Relaxed structures from a DFT study of C on Si's site near the interface of SiO2 on 4H-SiC(11-20)

They can include metastable forms and reference structures, such as a clean host or a free molecule. Learned potentials proposed many of the starting structures, and made any amorphous part.

A periodic cell (C81H4O57Si105), relaxed in r2SCAN:
247
Lattice="10.6618 0 0 0 10.0772 0 0.455 0.5969 26.1351" pbc="T T T"
C 7.99 2.042 0.48
Si 2.8 0.166 0.612
C 2.789 2.077 0.557
C 6.402 9.464 0.632
Si 8.098 0.129 0.737
Si 0.971 2.706 0.652
Si 4.587 5.18 0.735
C 4.554 7.059 0.66
C 10.07 7.233 0.738
Si 6.348 7.559 0.655
Si 6.228 2.695 0.847
C 0.992 4.585 0.787
Si 9.981 5.366 0.775
C 1.085 9.529 0.758
C 6.349 4.544 0.853
Si 1.19 7.682 0.894
Si 9.019 2.741 2.124
Si 5.43 0.114 2.178
Si 0.129 0.182 2.213
C 0.105 2.066 2.188
Si 3.647 2.656 2.181
C 3.696 4.542 2.25
C 7.278 7.086 2.223
Si 9.059 7.756 2.23
C 3.663 9.607 2.196
C 9.018 9.647 2.236
C 5.416 2.001 2.309
C 9.049 4.618 2.259
Si 1.933 5.176 2.291
Si 7.272 5.207 2.331
Si 3.725 7.708 2.252
C 1.994 7.043 2.378
Si 2.792 0.159 3.748
C 2.77 2.05 3.738
C 8.121 2.08 3.695
C 6.356 9.599 3.729
Si 8.123 0.183 3.76
Si 0.995 2.679 3.76
Si 6.336 2.669 3.802
C 1.024 4.559 3.81
C 6.354 4.558 3.822
Si 4.582 5.189 3.788
Si 9.921 5.206 3.807
C 4.616 7.089 3.776
C 9.919 7.107 3.782
Si 1.038 7.721 3.823
Si 6.383 7.716 3.768
C 1.018 9.612 3.761
Si 0.128 0.164 5.305
Si 5.459 0.154 5.291
C 5.454 2.048 5.325
C 0.119 2.055 5.303
Si 3.673 2.675 5.291
Si 9.012 2.688 5.283
C 3.688 4.565 5.319
C 9.02 4.573 5.327
Si 1.913 5.196 5.338
Si 7.245 5.198 5.345
C 1.921 7.093 5.346
C 7.255 7.093 5.312
Si 3.699 7.715 5.31
Si 9.025 7.725 5.317
C 3.684 9.605 5.29
C 9.009 9.618 5.298
Si 2.794 0.159 6.837
Si 8.124 0.164 6.841
C 2.788 2.054 6.831
C 8.121 2.058 6.827
C 4.584 7.092 6.843
Si 6.358 7.718 6.847
C 1.016 9.61 6.846
C 6.348 9.606 6.833
Si 1.012 2.679 6.852
Si 6.343 2.677 6.861
C 1.022 4.567 6.868
C 6.352 4.566 6.87
Si 4.577 5.197 6.859
Si 9.91 5.202 6.862
C 9.913 7.099 6.852
Si 1.028 7.72 6.87
C 5.454 2.054 8.396
C 10.784 2.058 8.396
Si 3.676 2.676 8.377
Si 9.01 2.682 8.381
C 3.688 4.565 8.392
C 9.02 4.57 8.391
Si 1.913 5.198 8.406
Si 7.244 5.2 8.402
C 1.917 7.095 8.399
C 7.248 7.094 8.382
Si 3.693 7.716 8.38
Si 9.023 7.721 8.39
C 3.681 9.604 8.376
C 9.011 9.61 8.379
Si 5.457 10.236 8.381
Si 10.788 10.241 8.39
C 2.784 2.049 9.904
C 8.117 2.057 9.919
Si 1.01 2.681 9.948
Si 6.34 2.678 9.942
C 1.027 4.568 9.944
C 6.357 4.567 9.938
Si 4.581 5.195 9.932
Si 9.914 5.2 9.926
C 4.588 7.089 9.903
C 9.919 7.096 9.922
Si 1.029 7.721 9.935
Si 6.363 7.718 9.919
C 1.009 9.613 9.93
C 6.343 9.608 9.919
Si 2.788 10.234 9.919
Si 8.12 10.238 9.92
Si 3.664 2.671 11.439
C 7.277 7.095 11.445
Si 3.701 7.704 11.435
C 5.441 2.057 11.482
C 10.77 2.072 11.508
Si 9 2.683 11.461
C 3.693 4.553 11.466
C 9.031 4.571 11.457
Si 1.926 5.201 11.484
Si 7.254 5.199 11.471
C 1.926 7.095 11.463
Si 9.047 7.727 11.464
C 3.675 9.594 11.456
C 9.004 9.613 11.454
Si 5.439 10.242 11.459
Si 10.779 10.249 11.477
C 2.732 2.027 12.917
C 4.645 7.027 12.906
C 8.08 2.038 12.989
Si 6.327 2.68 13.042
C 6.375 4.562 13.024
Si 4.593 5.149 13.015
Si 9.946 5.223 12.977
C 9.95 7.106 13.007
Si 1.07 7.734 13.019
Si 6.38 7.729 12.96
C 0.995 9.611 13.011
C 6.302 9.62 12.989
Si 2.761 10.224 12.993
Si 8.08 10.218 12.99
Si 1.015 2.717 13.064
C 1.078 4.614 13.055
Si 3.563 2.585 14.446
Si 8.969 2.724 14.436
Si 3.854 7.672 14.408
C 9.031 4.603 14.481
Si 7.28 5.29 14.507
C 2.071 7.198 14.54
C 7.257 7.151 14.506
Si 9.017 7.692 14.536
C 3.717 9.514 14.482
C 8.983 9.548 14.47
Si 10.692 10.209 14.514
C 5.352 2.029 14.567
C 10.713 2.027 14.582
C 3.721 4.487 14.6
Si 1.988 5.317 14.612
Si 5.445 10.213 14.584
H 8.493 9.928 15.375
H 2.863 2.066 15.636
O 4.757 7.256 15.743
O 0.954 5.043 15.836
O 3.057 9.474 15.808
O 6.198 9.46 15.837
O 8.434 2.325 15.949
O 5.468 2.677 15.882
O 6.428 4.994 15.869
Si 10.008 5.298 15.927
O 9.697 6.91 15.859
O 0.557 9.461 15.865
O 0.324 2.421 15.989
Si 4.983 4.267 16.009
Si 6.295 7.813 15.982
Si 1.781 8.403 15.971
Si 9.663 2.781 16.939
O 9.585 4.401 17.221
O 4.345 4.579 17.441
O 6.956 7.484 17.429
O 1.661 7.61 17.358
O 9.643 2.01 18.318
Si 7.18 8.147 18.909
Si 4.546 4.361 19.027
Si 1.729 7.87 18.953
O 8.616 8.907 18.96
O 5.875 9.078 19.12
O 3.286 8.205 19.202
O 0.62 8.998 19.311
O 6.126 4.353 19.355
O 3.902 2.974 19.462
O 3.872 0.496 19.668
O 3.819 5.536 19.837
Si 9.326 2.142 19.899
O 1.418 6.565 19.859
Si 4.441 9.105 19.861
Si 9.837 9.256 19.992
O 7.215 7.121 20.149
O 7.779 2.499 20.157
Si 3.313 1.799 20.373
O 1.713 1.899 20.409
O 9.658 0.694 20.495
O 10.214 3.271 20.61
Si 6.899 3.749 20.643
Si 2.505 5.764 20.769
O 1.896 4.367 21.23
Si 0.978 3.036 21.33
O 7.764 4.913 21.336
O 9.764 8.407 21.36
O 4.636 8.672 21.409
Si 7.201 6.395 21.589
O 5.828 3.315 21.755
O 3.799 1.766 21.922
O 3.038 6.643 22.031
O 5.685 6.379 22.176
Si 4.431 7.388 22.376
Si 5.113 2.24 22.699
O 0.905 2.474 22.837
O 8.103 7.07 22.751
Si 9.076 8.354 22.806
O 6.142 1.031 22.972
O 8.162 9.659 23.15
O 10.63 4.832 23.56
O 4.443 7.915 23.908
Si 7.314 0.645 23.994
Si 0.858 3.662 23.991
O 10.209 8.279 23.961
O 4.75 2.864 24.128
O 8.219 2.076 24.25
O 2.457 4.04 24.258
O 7.854 4.155 24.688
Si 3.738 3.638 25.109
C 8.252 3.006 25.153
Si 3.975 8.353 25.372
Si 10.341 8.979 25.395
O 6.497 10.45 25.391
O 0.561 2.891 25.472
O 4.427 5.065 25.544
O 7.468 7.283 25.491
O 0.936 10.042 25.548
O 3.899 9.992 25.494
O 9.114 10.041 25.546
Si 7.865 5.669 25.601
O 9.441 5.607 25.706
O 2.476 7.777 25.698
H 5.921 2.841 25.831
H 1.956 5.564 26.031

A periodic cell (C81H4O57Si105, charge -2), relaxed in r2SCAN:
247
Lattice="10.6618 0 0 0 10.0772 0 0.455 0.5969 26.1351" pbc="T T T"
Si 2.771 0.168 0.641
C 2.76 2.077 0.59
C 4.532 7.072 0.64
C 6.405 9.538 0.631
Si 6.411 2.701 0.715
C 6.324 4.592 0.731
Si 4.539 5.164 0.663
Si 9.839 5.312 0.713
C 10.006 7.203 0.716
Si 6.323 7.662 0.678
Si 8.107 0.24 0.798
C 8.06 2.013 0.829
Si 0.951 2.647 0.784
C 0.881 4.539 0.773
C 1.061 9.511 0.783
Si 1.133 7.661 0.878
Si 5.433 0.189 2.143
Si 0.104 0.174 2.246
C 5.418 2.07 2.23
Si 3.667 2.676 2.167
Si 8.972 2.69 2.206
C 3.655 4.56 2.218
C 7.24 7.11 2.234
Si 3.697 7.715 2.232
Si 9.029 7.753 2.233
C 3.659 9.623 2.205
C 0.099 2.056 2.31
C 8.99 4.613 2.255
Si 1.876 5.167 2.268
Si 7.216 5.215 2.255
C 9.018 9.617 2.274
C 1.956 7.037 2.366
Si 2.786 0.173 3.749
C 6.339 9.627 3.723
Si 8.116 0.2 3.77
C 2.775 2.065 3.751
C 8.114 2.088 3.819
Si 0.995 2.679 3.807
Si 6.33 2.68 3.759
C 0.996 4.563 3.816
C 6.324 4.575 3.788
Si 4.554 5.2 3.755
Si 9.883 5.207 3.782
C 4.589 7.103 3.769
C 9.901 7.104 3.79
Si 1.017 7.72 3.819
Si 6.359 7.74 3.757
C 1.018 9.609 3.785
Si 0.119 0.171 5.316
Si 5.452 0.175 5.276
C 5.444 2.067 5.317
Si 3.67 2.687 5.286
Si 8.996 2.695 5.331
C 3.67 4.579 5.311
C 9.001 4.584 5.333
Si 1.895 5.206 5.327
Si 7.224 5.21 5.309
C 1.908 7.101 5.35
C 7.236 7.109 5.31
Si 3.684 7.728 5.298
Si 9.01 7.734 5.311
C 3.677 9.617 5.299
C 9.001 9.623 5.32
C 0.112 2.063 5.352
Si 2.788 0.173 6.835
Si 8.117 0.178 6.847
C 2.783 2.068 6.842
Si 6.335 2.691 6.849
Si 4.565 5.21 6.841
C 4.573 7.106 6.84
Si 6.348 7.734 6.835
C 6.34 9.622 6.834
C 8.111 2.071 6.878
Si 1.005 2.691 6.869
C 1.01 4.58 6.874
C 6.34 4.581 6.857
Si 9.896 5.215 6.853
C 9.903 7.11 6.858
Si 1.017 7.732 6.865
C 1.011 9.62 6.862
C 5.447 2.071 8.398
C 10.778 2.072 8.421
Si 3.67 2.692 8.375
Si 9.001 2.696 8.401
C 3.68 4.581 8.39
C 9.011 4.586 8.396
Si 1.905 5.213 8.4
Si 7.235 5.215 8.384
C 1.91 7.109 8.402
C 7.24 7.11 8.378
Si 3.686 7.731 8.371
Si 9.016 7.736 8.385
C 3.675 9.62 8.381
C 9.005 9.624 8.392
Si 5.451 10.253 8.373
Si 10.782 10.255 8.395
C 2.779 2.067 9.912
C 8.11 2.074 9.942
Si 6.334 2.695 9.938
C 1.022 4.586 9.947
C 6.352 4.584 9.93
Si 4.576 5.212 9.923
Si 9.908 5.218 9.921
C 4.583 7.106 9.9
C 9.916 7.113 9.922
Si 1.025 7.738 9.932
Si 6.359 7.736 9.908
C 1.005 9.63 9.94
C 6.338 9.626 9.918
Si 2.784 10.251 9.918
Si 8.115 10.255 9.924
Si 1.005 2.698 9.957
Si 3.66 2.69 11.441
C 7.274 7.115 11.435
Si 3.699 7.722 11.429
C 5.436 2.076 11.485
C 10.766 2.091 11.524
Si 8.995 2.702 11.472
C 3.691 4.572 11.466
C 9.029 4.59 11.458
Si 1.924 5.22 11.48
Si 7.25 5.218 11.459
C 1.924 7.114 11.462
Si 9.045 7.745 11.459
C 3.671 9.613 11.457
C 9 9.632 11.461
Si 5.437 10.261 11.454
Si 10.776 10.268 11.482
C 2.729 2.048 12.924
C 4.646 7.047 12.898
Si 6.382 7.749 12.949
C 8.077 2.059 13.002
Si 6.325 2.701 13.041
C 6.375 4.583 13.013
Si 4.594 5.171 13.012
Si 9.948 5.245 12.972
C 9.951 7.127 13.001
Si 1.071 7.755 13.015
C 0.993 9.632 13.017
C 6.301 9.641 12.982
Si 2.759 10.245 12.992
Si 8.078 10.239 12.995
Si 1.012 2.737 13.076
C 1.079 4.634 13.055
Si 3.564 2.609 14.45
Si 8.966 2.747 14.448
Si 3.861 7.693 14.402
C 9.036 4.625 14.475
Si 7.287 5.317 14.488
C 2.076 7.218 14.531
C 7.259 7.173 14.485
Si 9.014 7.713 14.529
C 3.715 9.535 14.474
C 8.983 9.57 14.474
Si 10.693 10.227 14.526
C 10.71 2.047 14.602
C 5.349 2.051 14.564
C 3.725 4.511 14.608
Si 1.992 5.34 14.609
Si 5.443 10.233 14.574
H 8.49 9.937 15.383
H 2.862 2.092 15.639
O 4.767 7.279 15.727
O 6.448 4.994 15.843
O 0.956 5.06 15.829
O 9.713 6.938 15.84
O 3.057 9.495 15.799
O 6.198 9.487 15.817
O 5.458 2.689 15.885
Si 10.01 5.328 15.919
O 0.561 9.47 15.871
O 0.309 2.438 16.015
O 8.424 2.362 15.96
Si 5.001 4.289 16.016
Si 6.311 7.839 15.985
Si 1.79 8.414 15.969
Si 9.645 2.822 16.96
O 9.584 4.444 17.216
O 1.695 7.592 17.334
O 7.011 7.486 17.367
O 4.426 4.618 17.467
O 9.605 2.091 18.353
Si 1.787 7.771 18.946
O 8.65 8.822 18.949
Si 4.682 4.272 19.03
Si 7.199 7.981 18.969
O 5.918 9.05 19.049
O 3.368 7.996 19.193
O 4.162 2.778 19.28
O 0.681 8.89 19.33
O 6.252 4.306 19.369
O 3.763 10.382 19.552
O 1.467 6.422 19.789
Si 4.506 8.982 19.8
O 3.837 5.286 19.929
Si 9.344 2.103 19.953
Si 9.859 9.165 19.963
O 7.138 6.932 20.09
Si 3.422 1.7 20.202
O 1.84 2.016 20.177
O 7.824 2.475 20.306
O 9.742 0.635 20.423
O 10.278 3.179 20.707
Si 6.938 3.76 20.731
Si 2.535 5.696 20.785
Si 1.11 2.955 21.272
O 1.831 4.391 21.401
O 9.83 8.407 21.382
O 4.67 8.638 21.376
O 7.797 4.821 21.565
O 5.752 3.344 21.746
O 3.835 1.677 21.762
O 3.032 6.661 21.987
O 5.615 6.313 22.308
Si 4.436 7.394 22.378
Si 7.165 5.934 22.548
O 1.14 2.223 22.713
Si 5.028 2.251 22.672
O 8.154 7.148 22.825
Si 9.068 8.434 22.788
O 6.052 1.075 23.027
O 8.136 9.724 23.085
O 8.185 2.213 23.845
O 9.835 3.703 23.76
C 9.458 2.452 23.924
O 4.37 7.982 23.886
Si 7.329 0.735 23.951
O 4.44 2.907 24.012
O 10.199 8.369 23.955
Si 0.68 2.889 24.137
O 7.136 5.26 24.061
O 2.054 3.886 24.361
Si 3.506 3.643 25.094
Si 7.718 5.874 25.42
Si 3.943 8.375 25.376
Si 10.267 9.02 25.418
O 6.551 10.551 25.378
O 4.194 5.077 25.519
O 7.52 7.525 25.537
O 3.87 10.015 25.507
O 9.316 5.582 25.583
O 0.943 9.984 25.56
O 9.107 10.141 25.564
O 0.62 2.477 25.713
H 6.092 2.893 25.671
O 2.454 7.763 25.699
H 1.867 5.504 26.029

A periodic cell (C81H4O57Si105, charge -2), relaxed in r2SCAN:
247
Lattice="10.6618 0 0 0 10.0772 0 0.455 0.5969 26.1351" pbc="T T T"
Si 2.78 0.167 0.633
C 2.758 2.083 0.573
C 4.541 7.079 0.648
C 6.406 9.552 0.632
Si 6.424 2.707 0.689
C 6.334 4.597 0.731
Si 4.559 5.176 0.678
Si 9.826 5.309 0.7
C 10.02 7.194 0.72
Si 6.33 7.679 0.681
Si 8.112 0.226 0.811
C 8.069 2.001 0.828
Si 0.94 2.629 0.759
C 0.87 4.525 0.76
C 1.07 9.508 0.783
Si 1.143 7.658 0.88
Si 5.437 0.197 2.139
Si 0.109 0.164 2.247
C 5.425 2.076 2.216
Si 3.672 2.678 2.161
Si 8.973 2.686 2.203
C 3.655 4.561 2.216
C 8.991 4.609 2.25
C 7.245 7.113 2.235
Si 3.702 7.716 2.234
Si 9.034 7.747 2.233
C 3.662 9.626 2.202
C 0.1 2.046 2.29
Si 1.873 5.16 2.26
Si 7.22 5.216 2.252
C 9.026 9.609 2.281
C 1.962 7.031 2.366
Si 2.79 0.172 3.747
C 2.777 2.063 3.743
C 6.341 9.628 3.72
Si 8.119 0.198 3.771
C 8.116 2.087 3.815
Si 0.997 2.675 3.793
Si 6.332 2.681 3.752
C 0.996 4.558 3.81
C 6.326 4.575 3.785
Si 4.555 5.2 3.755
Si 9.885 5.203 3.778
C 4.592 7.103 3.77
C 9.905 7.099 3.79
Si 1.02 7.715 3.818
Si 6.363 7.741 3.757
C 1.022 9.604 3.785
Si 0.12 0.168 5.314
Si 5.454 0.174 5.273
C 0.114 2.059 5.341
C 5.446 2.066 5.311
Si 3.671 2.685 5.281
Si 8.996 2.693 5.327
C 3.671 4.576 5.309
C 9.002 4.582 5.329
Si 1.896 5.202 5.323
Si 7.224 5.208 5.306
C 1.91 7.098 5.349
C 7.238 7.108 5.31
Si 3.686 7.726 5.298
Si 9.012 7.731 5.31
C 3.679 9.615 5.297
C 9.003 9.619 5.32
Si 2.789 0.17 6.833
Si 8.118 0.174 6.847
C 2.784 2.065 6.837
Si 6.336 2.688 6.845
Si 4.566 5.208 6.839
C 4.573 7.103 6.84
Si 6.349 7.731 6.834
C 6.34 9.62 6.832
C 8.112 2.068 6.874
Si 1.006 2.687 6.862
C 1.01 4.576 6.87
C 6.34 4.579 6.855
Si 9.896 5.212 6.85
C 9.904 7.107 6.857
Si 1.018 7.728 6.864
C 1.012 9.617 6.86
C 5.447 2.068 8.395
C 10.778 2.069 8.416
Si 3.67 2.688 8.372
Si 9 2.693 8.398
C 3.68 4.578 8.388
C 9.011 4.582 8.393
Si 1.904 5.209 8.397
Si 7.234 5.211 8.382
C 1.91 7.106 8.401
C 7.24 7.107 8.377
Si 3.686 7.728 8.37
Si 9.016 7.732 8.384
C 3.675 9.616 8.379
C 9.005 9.62 8.391
Si 5.451 10.25 8.371
Si 10.782 10.252 8.393
C 2.778 2.063 9.908
C 8.109 2.07 9.938
Si 6.333 2.691 9.935
C 1.021 4.582 9.944
C 6.351 4.58 9.929
Si 4.575 5.208 9.922
Si 9.907 5.214 9.919
C 4.582 7.102 9.899
C 9.915 7.109 9.921
Si 1.024 7.734 9.931
Si 6.358 7.732 9.907
C 1.005 9.626 9.938
C 6.337 9.623 9.916
Si 2.783 10.247 9.916
Si 8.115 10.252 9.922
Si 1.004 2.694 9.954
Si 3.658 2.686 11.438
C 7.273 7.11 11.435
Si 3.698 7.718 11.429
C 5.434 2.072 11.483
C 10.764 2.086 11.521
Si 8.993 2.698 11.469
C 3.689 4.568 11.464
C 9.027 4.586 11.456
Si 1.922 5.215 11.478
Si 7.249 5.214 11.457
C 1.923 7.11 11.461
Si 9.044 7.741 11.457
C 3.67 9.609 11.457
C 8.999 9.628 11.46
Si 5.435 10.257 11.453
Si 10.774 10.263 11.48
C 2.727 2.043 12.921
C 4.643 7.043 12.899
Si 6.379 7.744 12.949
C 8.075 2.055 12.998
Si 6.322 2.697 13.039
C 6.372 4.578 13.012
Si 4.592 5.166 13.011
Si 9.945 5.24 12.97
C 9.95 7.123 12.999
Si 1.069 7.75 13.015
C 0.99 9.627 13.016
C 6.298 9.636 12.981
Si 2.756 10.239 12.992
Si 8.076 10.234 12.993
Si 1.009 2.732 13.075
C 1.076 4.629 13.052
Si 3.561 2.604 14.447
Si 8.963 2.743 14.445
Si 3.859 7.687 14.404
C 9.033 4.621 14.472
Si 7.282 5.312 14.489
C 2.073 7.212 14.532
C 7.257 7.168 14.484
Si 9.012 7.709 14.527
C 3.712 9.529 14.476
C 8.98 9.565 14.473
Si 10.69 10.222 14.525
C 5.346 2.045 14.562
C 10.705 2.043 14.603
C 3.722 4.505 14.604
Si 1.989 5.334 14.607
Si 5.44 10.227 14.575
H 8.488 9.932 15.382
H 2.858 2.086 15.636
O 4.767 7.274 15.729
O 6.441 4.989 15.843
O 0.952 5.052 15.826
O 9.712 6.933 15.837
O 3.054 9.486 15.803
O 6.196 9.482 15.818
O 5.454 2.683 15.884
Si 10.007 5.323 15.917
O 0.559 9.466 15.87
O 0.299 2.431 16.018
O 8.415 2.36 15.955
Si 4.994 4.282 16.014
Si 6.312 7.834 15.985
Si 1.784 8.406 15.972
Si 9.632 2.82 16.958
O 9.577 4.442 17.213
O 1.676 7.585 17.34
O 7.019 7.481 17.364
O 4.403 4.604 17.46
O 9.579 2.095 18.355
O 8.642 8.866 18.932
Si 4.655 4.305 19.034
Si 1.761 7.792 18.95
Si 7.229 7.966 18.966
O 5.918 8.989 19.081
O 3.335 8.046 19.191
O 4.086 2.844 19.347
O 6.231 4.334 19.35
O 0.663 8.923 19.315
O 3.831 10.436 19.51
O 1.446 6.453 19.817
Si 4.492 9.004 19.799
O 3.827 5.363 19.899
Si 9.316 2.124 19.955
Si 9.845 9.197 19.959
O 7.264 6.902 20.074
Si 3.445 1.696 20.255
O 1.847 1.933 20.286
O 7.798 2.507 20.303
O 9.714 0.661 20.435
O 10.281 3.192 20.686
Si 6.906 3.794 20.72
Si 2.527 5.71 20.786
Si 1.091 2.945 21.288
O 1.853 4.369 21.377
O 9.838 8.438 21.374
O 4.592 8.7 21.387
O 7.773 4.803 21.602
O 5.674 3.422 21.701
O 3.924 1.607 21.798
O 3.029 6.652 22.006
O 5.644 6.419 22.186
Si 4.42 7.427 22.367
Si 7.156 5.973 22.531
Si 5.088 2.294 22.681
O 1.069 2.266 22.77
O 8.304 7.034 22.819
Si 9.092 8.399 22.788
O 6.26 1.28 23.048
O 8.041 9.58 23.116
O 8.744 1.85 23.852
O 9.918 3.697 23.89
O 4.383 7.971 23.891
O 10.239 8.39 23.943
Si 7.463 0.735 23.979
O 4.433 2.913 24.009
Si 0.773 3.085 24.133
C 8.699 3.149 24.119
O 6.954 5.417 24.069
O 2.116 4.022 24.341
Si 3.551 3.675 25.106
Si 7.688 5.9 25.404
Si 3.955 8.371 25.379
Si 10.283 9 25.422
O 6.594 10.596 25.377
O 4.222 5.101 25.529
O 7.534 7.557 25.546
O 3.886 10.012 25.503
O 0.654 2.474 25.624
O 9.289 5.619 25.571
O 0.946 9.979 25.566
O 9.105 10.09 25.594
H 6.088 2.903 25.658
O 2.464 7.761 25.7
H 1.862 5.504 26.025

A periodic cell (C81H4O57Si105, charge -1, net moment 1 μB), relaxed in r2SCAN:
247
Lattice="10.6618 0 0 0 10.0772 0 0.455 0.5969 26.1351" pbc="T T T"
Si 2.775 0.165 0.64
C 2.752 2.074 0.58
C 4.53 7.075 0.636
C 6.399 9.533 0.633
Si 6.344 2.742 0.692
C 6.323 4.606 0.711
Si 4.527 5.173 0.654
Si 9.846 5.321 0.703
C 10.009 7.209 0.708
Si 6.321 7.651 0.678
Si 8.111 0.154 0.808
Si 0.949 2.66 0.773
C 0.886 4.549 0.771
C 1.063 9.514 0.782
C 8.014 1.989 0.896
Si 1.14 7.662 0.881
Si 5.429 0.173 2.153
C 5.434 2.062 2.212
Si 3.66 2.677 2.159
C 3.659 4.559 2.211
C 8.996 4.621 2.25
C 7.243 7.109 2.231
Si 3.7 7.712 2.234
Si 9.034 7.74 2.236
C 3.661 9.621 2.204
Si 0.115 0.172 2.25
C 0.109 2.059 2.307
Si 9.018 2.725 2.259
Si 1.879 5.17 2.269
Si 7.214 5.217 2.252
C 9.022 9.612 2.284
C 1.96 7.038 2.366
C 2.787 2.062 3.743
C 6.34 9.623 3.724
Si 2.792 0.169 3.755
Si 8.116 0.184 3.786
C 8.111 2.08 3.798
Si 1.009 2.682 3.812
Si 6.327 2.684 3.763
C 1.002 4.563 3.814
C 6.328 4.573 3.78
Si 4.555 5.199 3.757
Si 9.893 5.213 3.791
C 4.591 7.101 3.767
C 9.906 7.104 3.788
Si 1.023 7.72 3.824
Si 6.36 7.734 3.764
C 1.021 9.609 3.783
Si 0.125 0.169 5.322
Si 5.453 0.171 5.285
C 0.118 2.061 5.345
C 5.449 2.064 5.309
Si 3.674 2.687 5.29
Si 9.005 2.695 5.332
C 3.675 4.577 5.308
C 9.005 4.581 5.327
Si 1.9 5.206 5.333
Si 7.226 5.209 5.313
C 1.911 7.1 5.349
C 7.239 7.107 5.309
Si 3.688 7.725 5.305
Si 9.013 7.73 5.318
C 3.679 9.615 5.299
C 9.006 9.62 5.321
Si 2.791 0.17 6.842
C 2.787 2.066 6.838
Si 4.568 5.208 6.846
C 4.575 7.103 6.84
Si 6.35 7.73 6.842
C 6.343 9.62 6.834
Si 8.12 0.173 6.855
C 8.115 2.068 6.865
Si 1.01 2.689 6.874
Si 6.339 2.689 6.852
C 1.014 4.578 6.872
C 6.343 4.579 6.854
Si 9.9 5.213 6.859
C 9.905 7.107 6.856
Si 1.021 7.729 6.872
C 1.014 9.618 6.861
C 5.451 2.068 8.394
C 10.781 2.07 8.418
Si 3.674 2.689 8.379
Si 9.005 2.694 8.402
C 3.683 4.579 8.389
C 9.014 4.582 8.393
Si 1.908 5.211 8.405
Si 7.238 5.212 8.39
C 1.913 7.107 8.402
C 7.243 7.108 8.379
Si 3.689 7.728 8.377
Si 9.018 7.732 8.391
C 3.678 9.617 8.381
C 9.008 9.621 8.392
Si 5.454 10.25 8.38
Si 10.785 10.252 8.401
C 2.783 2.064 9.91
C 8.114 2.071 9.937
Si 6.338 2.692 9.942
C 1.025 4.582 9.947
C 6.355 4.581 9.93
Si 4.579 5.209 9.929
Si 9.911 5.215 9.926
C 4.586 7.103 9.901
C 9.918 7.11 9.923
Si 1.028 7.735 9.937
Si 6.361 7.733 9.916
C 1.008 9.627 9.94
C 6.34 9.623 9.919
Si 2.787 10.248 9.924
Si 8.118 10.252 9.929
Si 1.009 2.695 9.961
Si 3.664 2.687 11.445
C 7.276 7.111 11.44
Si 3.701 7.719 11.435
C 5.44 2.073 11.485
C 10.769 2.087 11.523
Si 8.998 2.699 11.473
C 3.694 4.569 11.467
C 9.031 4.587 11.458
Si 1.927 5.217 11.485
Si 7.253 5.215 11.464
C 1.926 7.111 11.463
Si 9.047 7.742 11.465
C 3.674 9.61 11.459
C 9.003 9.629 11.462
Si 5.439 10.258 11.461
Si 10.778 10.265 11.486
C 2.733 2.044 12.924
C 4.648 7.043 12.902
C 8.081 2.056 13
Si 6.328 2.697 13.046
C 6.377 4.579 13.016
Si 4.597 5.167 13.017
Si 9.95 5.242 12.976
C 9.953 7.124 13.004
Si 6.384 7.745 12.959
Si 1.072 7.751 13.02
C 0.995 9.629 13.018
C 6.303 9.637 12.988
Si 2.762 10.241 12.998
Si 8.08 10.235 12.999
Si 1.015 2.734 13.078
C 1.081 4.63 13.055
Si 8.969 2.744 14.448
Si 3.863 7.688 14.408
Si 3.567 2.604 14.454
C 9.039 4.622 14.477
Si 7.29 5.313 14.495
C 2.077 7.215 14.532
C 7.26 7.169 14.497
Si 9.015 7.71 14.535
C 3.719 9.53 14.48
C 8.985 9.567 14.477
Si 10.695 10.224 14.529
C 5.352 2.046 14.571
C 10.713 2.044 14.602
C 3.726 4.506 14.608
Si 1.994 5.337 14.612
Si 5.447 10.226 14.586
H 8.492 9.935 15.385
H 2.86 2.086 15.64
O 4.766 7.27 15.733
O 6.449 4.989 15.848
O 0.958 5.056 15.831
O 9.714 6.934 15.845
O 3.059 9.491 15.803
O 6.201 9.476 15.829
O 5.455 2.687 15.891
Si 10.013 5.325 15.923
O 0.563 9.467 15.873
O 0.312 2.436 16.013
O 8.426 2.358 15.959
Si 4.999 4.287 16.017
Si 6.309 7.827 16.003
Si 1.79 8.411 15.97
Si 9.648 2.819 16.957
O 9.585 4.44 17.218
O 1.694 7.587 17.335
O 6.985 7.465 17.4
O 4.418 4.623 17.466
O 9.611 2.087 18.352
Si 1.778 7.77 18.943
O 8.641 8.814 18.95
Si 4.67 4.276 19.026
Si 7.187 7.981 18.994
O 5.907 9.051 19.065
O 3.359 7.986 19.204
O 4.176 2.772 19.276
O 0.676 8.896 19.323
O 6.239 4.334 19.375
O 3.736 10.38 19.55
O 1.448 6.426 19.793
Si 4.488 8.986 19.802
Si 9.335 2.103 19.945
O 3.811 5.271 19.936
Si 9.855 9.169 19.952
Si 3.412 1.707 20.188
O 1.834 2.04 20.169
O 7.137 6.969 20.157
O 7.814 2.48 20.293
O 9.726 0.635 20.424
O 10.26 3.176 20.716
Si 6.935 3.768 20.72
Si 2.513 5.699 20.787
Si 1.097 2.965 21.268
O 1.804 4.404 21.424
O 9.832 8.412 21.376
O 4.651 8.653 21.383
O 7.801 4.827 21.553
O 3.821 1.688 21.754
O 5.762 3.346 21.751
O 3.016 6.664 21.99
O 5.597 6.316 22.3
Si 4.42 7.398 22.367
Si 7.159 5.967 22.498
O 1.13 2.225 22.714
Si 5.016 2.257 22.655
O 8.143 7.173 22.838
Si 9.069 8.449 22.774
O 6.029 1.071 23.031
O 8.148 9.746 23.097
O 9.811 3.701 23.753
Si 7.307 0.74 23.939
O 8.158 2.227 23.892
C 9.437 2.451 23.899
O 4.37 7.98 23.884
O 10.201 8.379 23.947
O 4.437 2.907 24.009
O 7.135 5.283 24.031
Si 0.662 2.89 24.127
O 2.036 3.869 24.381
Si 3.502 3.639 25.084
Si 7.716 5.89 25.385
Si 3.941 8.378 25.365
Si 10.292 9.023 25.403
O 6.562 10.567 25.39
O 4.188 5.073 25.515
O 7.535 7.537 25.537
O 3.876 10.018 25.507
H 6.103 2.894 25.621
O 9.307 5.554 25.593
O 0.955 10.003 25.554
O 9.136 10.159 25.566
O 0.532 2.525 25.73
O 2.453 7.769 25.698
H 1.874 5.514 26.028
